| Crystal | Space group | Functional | Formation energy [eV per atom] |
|---|---|---|---|
| rhombohedral TiInCl6 | R-3 | DFT (PBEsol) | -1.37 |